First-principles data

When La$_{3}$Mg$_{2}$Zn (Cmmm) is calculated with r2SCAN meta-GGA, the energy width ΔE of the hyperbolic window is 0.00 eV and the absorptive part ε$_{2}$ of the interband dielectric function averaged from 800 to 2500 nm is 33.